Simulation summary

TaTiW₂ in #123, superlattice, 1/1 stacking | PBEsol | E_f -0.01 eV per atom